Calculated properties

Task: estimate the rev-vdW-DF2 with HSE06 band edges result for a substitutional Sn impurity at the Si site in ordered Ge0.25Si0.75 in No. 115 (an ordered alloy, on the 2g site with 2 Si + 2 Ge neighbours at a mean 2.38 Å, with the pure elements as reservoirs) (remark: not checked against measurements).
Answer: defect formation energy E^f for a mid-gap Fermi level 0.56 eV and defect charge state q (E_F at midgap) 0.00 e

Q: What does DFT-HSE06 give for monoclinic (P21/c) ZrO2 with La on 6.25% of the cation sites, Ce on 3.12% of the cation sites and compensating vacancies on 1.56% of the O sites (stress-free, one quasi-random Zr29La2CeO63 cell) (remark: not checked against measurements)?
A: The shortest pseudocubic lattice parameter is 5.190 angstrom, the pseudocubic lattice parameter b_pc, with a_pc ≤ b_pc ≤ c_pc is 5.240 angstrom and the maximum pseudocubic lattice parameter is 5.348 angstrom.

Q: What does r2SCAN+rVV10 give for a free-standing (101) film of 6 cation layers cut from tetragonal (P42/nmc) ZrO2 (indexed on a 3.6 × 3.6 × 5.2 Å cell, bare, doped with 1 Sr for Zr and 1 O vacancy per 45 Å² cell, dopants in the outermost cation layer) (remark: not checked against measurements)?
A: The dopant formation energy with rock-salt SrO as source and monoclinic ZrO2 as sink is -1.722 eV per Sr and the doping-induced shift of the dopant-side vacuum level relative to the far-side vacuum level is -0.79 eV.

Q: What does transition-state theory on PBEsol with r2SCAN+rVV10's prefactor give for a single Sb adatom at a close-packed step of Mo(110) (remark: the same calculation in r2SCAN+rVV10 missed its lab check on barriers)?
A: The adatom jump rate per path on the terrace at 25 °C is 130 s⁻¹, the adatom jump rate per path on the terrace at 100 °C is 14000 s⁻¹, the adatom jump rate per path on the terrace at 250 °C is 3.1e+06 s⁻¹ and the adatom jump rate per path on the terrace at 400 °C is 6e+07 s⁻¹.